Relaxed structures from a DFT study of Al substituting for Mo at the coincidence interface of tetragonal MoSi2(110) with Ta-terminated WC-type TaN(0001)

They can include metastable forms and reference structures, such as a clean host or a free molecule. Learned potentials proposed many of the starting structures, and made any amorphous part.

A periodic cell (AlMo23N27Si48Ta36), relaxed in r2SCAN with the first 30 atoms held:
135
Lattice="9.0347 0 0 4.4959 7.8367 0 -0.1181 0.2051 24.6637" pbc="T T T"
Si 6.396 1.415 0.064
Si 6.456 6.654 0.063
N 3.025 5.264 20.648
N 9.002 5.301 20.585
N 1.533 2.676 20.651
N 4.552 2.669 20.668
N 7.564 2.652 20.658
N 6.036 5.262 20.691
N 4.522 7.891 20.704
N 7.547 7.896 20.689
N 10.575 7.888 20.663
Ta 10.449 4.485 22.004
Ta 9.118 1.787 22.111
Ta 3.07 1.867 22.112
Ta 4.491 4.326 22.139
Ta 7.537 4.374 22.051
Ta 9.072 7.039 22.062
Ta 12.073 6.965 22.113
Ta 6.097 1.79 22.206
Ta 6.049 6.993 22.217
Si 8.618 5.545 24.273
Si 1.763 1.58 24.407
Si 4.114 2.877 24.397
Si 8.509 3.006 24.384
Si 4.082 5.661 24.409
Si 10.723 6.897 24.375
Mo 4.014 0.326 24.519
Mo 8.524 0.362 24.508
Mo 10.94 4.186 24.495
Mo 6.291 4.3 24.497
Si 9.831 3.412 2.02
Si 3.031 4.706 2.044
Si 0.769 0.798 2.058
Si 5.265 0.779 2.133
Mo 3.041 2.094 2.088
Mo 7.56 2.122 2.092
Si 5.294 3.419 2.066
Si 7.55 4.715 2.058
Mo 5.274 6.019 2.107
Mo 9.81 6.009 2.064
Si 7.564 7.338 2.135
Si 12.054 7.328 2.062
Mo 8.685 0.154 4.334
Si 1.926 1.475 4.319
Si 6.441 1.467 4.346
Si 4.145 2.758 4.338
Si 8.682 2.764 4.341
Mo 10.937 4.071 4.339
Si 4.157 5.379 4.35
Si 8.692 5.378 4.332
Si 6.396 6.676 4.35
Si 10.911 6.666 4.313
Mo 4.171 0.147 4.358
Mo 6.42 4.073 4.367
Si 0.789 0.821 6.524
Si 12.057 7.345 6.54
Si 5.28 0.809 6.615
Mo 3.031 2.112 6.608
Mo 7.56 2.105 6.616
Si 5.288 3.423 6.602
Si 9.825 3.429 6.61
Si 3.014 4.717 6.603
Si 7.539 4.727 6.6
Mo 9.802 6.043 6.589
Mo 5.275 6.051 6.628
Si 7.545 7.353 6.62
Al 8.74 0.208 8.811
Si 8.704 5.413 8.826
Si 10.899 6.677 8.828
Mo 4.183 0.179 8.883
Si 1.943 1.497 8.94
Si 6.392 1.505 8.873
Si 4.156 2.777 8.902
Si 8.666 2.825 8.889
Mo 6.415 4.077 8.857
Mo 10.935 4.095 8.855
Si 4.177 5.338 8.889
Si 6.447 6.671 8.906
Si 7.562 4.801 10.922
Si 12.059 7.343 10.908
Mo 7.572 2.056 11.073
Mo 3.035 2.271 11.115
Mo 5.295 6.037 11.097
Mo 9.787 6.02 11.097
Si 5.401 3.404 11.219
Si 9.73 3.423 11.237
Si 5.27 0.719 11.278
Si 3.002 4.836 11.258
Si 0.829 0.733 11.378
Si 7.555 7.407 11.411
Ta 7.533 4.422 13.423
Ta 12.074 7.021 13.437
Ta 6.026 1.835 13.523
Ta 4.446 4.38 13.493
Ta 10.636 4.381 13.52
Ta 3.038 1.633 13.601
Ta 9.065 1.854 13.553
Ta 5.988 7.011 13.6
Ta 9.094 7.014 13.576
N 7.541 2.646 14.946
N 9.056 5.268 14.948
N 1.544 2.646 14.985
N 4.521 2.65 14.977
N 3.036 5.274 14.961
N 6.028 5.261 14.95
N 7.532 7.825 15.041
N 4.522 7.893 14.982
N 10.558 7.898 14.97
Ta 3.037 1.777 16.413
Ta 6.045 1.787 16.387
Ta 9.061 1.787 16.392
Ta 4.537 4.393 16.376
Ta 7.544 4.394 16.356
Ta 10.557 4.396 16.369
Ta 6.031 7 16.418
Ta 9.047 7.003 16.399
Ta 12.059 7.016 16.371
N 1.528 2.656 17.818
N 4.547 2.657 17.829
N 7.547 2.656 17.812
N 3.031 5.276 17.803
N 6.036 5.267 17.819
N 9.043 5.265 17.795
N 4.524 7.88 17.829
N 7.531 7.88 17.839
N 10.559 7.888 17.818
Ta 7.539 4.403 19.222
Ta 10.552 4.405 19.216
Ta 9.041 7.021 19.235
Ta 12.061 7.012 19.248
Ta 3.037 1.789 19.264
Ta 6.056 1.788 19.266
Ta 9.065 1.789 19.252
Ta 4.535 4.404 19.256
Ta 6.032 7.015 19.284

A slab (AlMo23N27Si48Ta36), relaxed in r2SCAN with the first 30 atoms held:
135
Lattice="9.0347 0 0 4.4959 7.8367 0 0 0 35.28" pbc="T T F"
N 6.079 0.051 13.647
N 7.564 2.652 13.641
N 10.568 2.676 13.634
N 3.025 5.264 13.631
N 9.002 5.301 13.569
N 3.051 0.059 13.673
N 9.061 0.054 13.688
N 4.552 2.669 13.652
N 6.036 5.262 13.674
Ta 7.537 4.374 15.035
Ta 10.449 4.485 14.988
Ta 9.072 7.039 15.046
Ta 9.118 1.787 15.095
Ta 3.07 1.867 15.096
Ta 4.491 4.326 15.123
Ta 12.073 6.965 15.097
Ta 6.097 1.79 15.19
Ta 6.049 6.993 15.201
Si 8.618 5.545 17.257
Si 1.763 1.58 17.391
Si 4.114 2.877 17.381
Si 8.509 3.006 17.367
Si 4.082 5.661 17.393
Si 10.723 6.897 17.359
Mo 4.014 0.326 17.503
Mo 8.524 0.362 17.492
Mo 10.94 4.186 17.479
Mo 6.291 4.3 17.481
Si 6.278 1.62 17.712
Si 6.337 6.859 17.71
Al 3.034 3.53 4.509
Ta 3.038 1.724 6.501
Ta 6.07 1.783 6.502
Ta 9.041 1.783 6.5
Ta 4.596 4.442 6.5
Ta 7.546 4.418 6.508
Ta 10.498 4.443 6.493
Ta 6.043 7.015 6.515
Ta 9.036 7.016 6.509
Ta 12.058 7.046 6.501
N 3.039 0.035 7.977
N 6.058 0.057 7.967
N 9.062 0.055 7.97
N 4.552 2.659 7.955
N 7.551 2.66 7.967
N 10.552 2.657 7.951
N 6.053 5.29 7.977
N 9.033 5.288 7.968
N 12.063 5.292 7.95
Ta 10.562 4.405 9.345
Ta 3.037 1.799 9.358
Ta 6.048 1.795 9.366
Ta 9.061 1.794 9.363
Ta 4.532 4.405 9.358
Ta 7.545 4.405 9.361
Ta 6.031 7.021 9.377
Ta 9.047 7.022 9.363
Ta 12.058 7.019 9.363
N 0.033 0.051 10.81
N 3.035 0.055 10.806
N 6.057 0.06 10.803
N 1.531 2.663 10.791
N 4.544 2.663 10.806
N 7.548 2.658 10.801
N 3.031 5.277 10.791
N 6.033 5.283 10.805
N 9.048 5.279 10.781
Ta 3.037 1.793 12.236
Ta 6.056 1.791 12.248
Ta 9.066 1.792 12.231
Ta 4.535 4.407 12.238
Ta 7.538 4.409 12.21
Ta 10.551 4.409 12.198
Ta 9.04 7.026 12.214
Ta 12.061 7.015 12.232
Ta 6.033 7.02 12.261
Si 0.653 0.995 19.722
Mo 2.922 2.288 19.727
Mo 7.447 2.316 19.733
Si 5.175 3.614 19.722
Si 9.713 3.608 19.68
Si 2.913 4.903 19.702
Si 7.434 4.912 19.717
Mo 5.153 6.217 19.746
Mo 9.692 6.207 19.697
Si 11.935 7.524 19.729
Si 5.15 0.975 19.79
Si 7.444 7.532 19.792
Mo 4.058 0.329 21.999
Mo 8.568 0.343 21.991
Si 1.803 1.66 21.993
Si 6.325 1.658 22.006
Si 4.028 2.947 21.994
Si 8.561 2.951 22.003
Mo 6.303 4.259 21.989
Mo 10.816 4.265 21.977
Si 4.043 5.567 22.009
Si 8.574 5.565 21.994
Si 6.277 6.862 22.009
Si 10.799 6.856 21.989
Mo 2.919 2.298 24.235
Mo 7.437 2.3 24.249
Si 0.663 0.994 24.279
Si 5.172 0.993 24.262
Si 5.174 3.606 24.279
Si 9.705 3.607 24.254
Si 2.903 4.9 24.255
Si 7.415 4.903 24.258
Mo 5.165 6.217 24.251
Mo 9.684 6.217 24.264
Si 7.426 7.532 24.263
Si 11.952 7.532 24.259
Mo 4.051 0.344 26.495
Mo 8.59 0.352 26.511
Si 6.323 1.654 26.53
Si 8.55 2.945 26.529
Mo 6.282 4.247 26.511
Mo 10.82 4.255 26.493
Si 4.051 5.572 26.529
Si 8.567 5.57 26.547
Si 6.28 6.862 26.531
Si 10.801 6.864 26.547
Si 1.837 1.673 26.596
Si 4 2.926 26.596
Si 5.17 0.96 28.736
Mo 7.436 2.3 28.676
Si 9.701 3.639 28.735
Si 2.877 4.919 28.735
Mo 5.166 6.217 28.677
Mo 9.684 6.217 28.677
Si 7.455 7.516 28.736
Si 0.638 0.978 28.78
Si 5.198 3.62 28.779
Si 7.385 4.886 28.8
Si 11.982 7.549 28.8

A slab (AlMo23N27Si48Ta36), relaxed in r2SCAN with the first 30 atoms held:
135
Lattice="9.0347 0 0 4.4959 7.8367 0 0 0 35.28" pbc="T T F"
N 6.079 0.051 13.647
N 7.564 2.652 13.641
N 10.568 2.676 13.634
N 3.025 5.264 13.631
N 9.002 5.301 13.569
N 3.051 0.059 13.673
N 9.061 0.054 13.688
N 4.552 2.669 13.652
N 6.036 5.262 13.674
Ta 7.537 4.374 15.035
Ta 10.449 4.485 14.988
Ta 9.072 7.039 15.046
Ta 9.118 1.787 15.095
Ta 3.07 1.867 15.096
Ta 4.491 4.326 15.123
Ta 12.073 6.965 15.097
Ta 6.097 1.79 15.19
Ta 6.049 6.993 15.201
Si 8.618 5.545 17.257
Si 1.763 1.58 17.391
Si 4.114 2.877 17.381
Si 8.509 3.006 17.367
Si 4.082 5.661 17.393
Si 10.723 6.897 17.359
Mo 4.014 0.326 17.503
Mo 8.524 0.362 17.492
Mo 10.94 4.186 17.479
Mo 6.291 4.3 17.481
Si 6.278 1.62 17.712
Si 6.337 6.859 17.71
Ta 3.038 1.795 6.507
Ta 6.049 1.796 6.507
Ta 9.061 1.794 6.506
Ta 4.537 4.408 6.508
Ta 7.546 4.408 6.503
Ta 10.56 4.407 6.5
Ta 6.034 7.02 6.509
Ta 9.046 7.021 6.503
Ta 12.059 7.02 6.506
N 0.031 0.053 7.975
N 3.039 0.054 7.974
N 6.055 0.055 7.972
N 1.529 2.664 7.97
N 4.541 2.666 7.975
N 7.552 2.664 7.971
N 3.03 5.279 7.97
N 6.037 5.28 7.973
N 9.05 5.279 7.965
Ta 10.559 4.407 9.349
Ta 3.037 1.795 9.363
Ta 6.049 1.794 9.364
Ta 9.06 1.794 9.361
Ta 4.536 4.407 9.363
Ta 7.545 4.407 9.353
Ta 6.033 7.02 9.369
Ta 9.045 7.021 9.354
Ta 12.058 7.02 9.361
N 0.035 0.051 10.811
N 3.035 0.054 10.807
N 6.056 0.059 10.803
N 1.53 2.661 10.796
N 4.545 2.662 10.812
N 7.548 2.659 10.802
N 3.031 5.279 10.796
N 6.034 5.284 10.807
N 9.047 5.28 10.782
Ta 3.037 1.793 12.238
Ta 6.055 1.792 12.248
Ta 9.066 1.792 12.231
Ta 4.535 4.407 12.24
Ta 7.538 4.409 12.209
Ta 10.551 4.409 12.199
Ta 9.04 7.026 12.212
Ta 12.061 7.015 12.232
Ta 6.034 7.02 12.259
Si 0.65 0.994 19.718
Mo 2.922 2.288 19.734
Mo 7.446 2.316 19.738
Si 5.177 3.616 19.719
Si 9.713 3.609 19.677
Si 2.912 4.904 19.7
Si 7.435 4.913 19.713
Mo 9.692 6.207 19.709
Si 11.935 7.524 19.725
Si 5.15 0.974 19.789
Mo 5.154 6.218 19.751
Si 7.446 7.533 19.791
Mo 4.056 0.333 22.011
Mo 8.565 0.342 21.994
Si 1.799 1.659 21.977
Si 6.326 1.658 22.008
Si 4.031 2.95 21.979
Si 8.56 2.953 22.004
Mo 6.305 4.262 21.992
Mo 10.817 4.263 21.991
Si 4.042 5.569 22.011
Si 8.574 5.567 21.992
Si 6.277 6.862 22.011
Si 10.797 6.857 21.987
Si 0.645 0.984 24.242
Mo 2.918 2.3 24.239
Si 5.191 3.617 24.242
Si 5.175 0.988 24.27
Mo 7.436 2.302 24.26
Si 9.7 3.614 24.262
Si 2.898 4.908 24.263
Si 7.418 4.906 24.266
Mo 5.164 6.218 24.262
Mo 9.683 6.219 24.279
Si 7.428 7.526 24.272
Si 11.948 7.531 24.266
Si 1.788 1.647 26.442
Si 4.045 2.954 26.442
Mo 4.038 0.365 26.537
Mo 8.588 0.353 26.508
Mo 6.281 4.249 26.508
Mo 10.83 4.237 26.535
Si 8.566 5.572 26.547
Si 10.799 6.865 26.548
Si 6.324 1.654 26.556
Si 8.546 2.949 26.556
Si 4.049 5.577 26.555
Si 6.279 6.86 26.558
Al 2.915 2.3 28.683
Mo 7.434 2.301 28.694
Mo 5.164 6.218 28.694
Mo 9.682 6.219 28.678
Si 5.241 0.903 28.836
Si 0.594 0.955 28.805
Si 5.238 3.646 28.803
Si 9.627 3.7 28.835
Si 7.391 4.892 28.815
Si 11.894 5.013 28.836
Si 7.468 7.426 28.837
Si 11.973 7.546 28.815
